germanium monoselenide (P6_3mc)
functional: LDA
energy relative to the Pmma structure: 42.73 meV/atom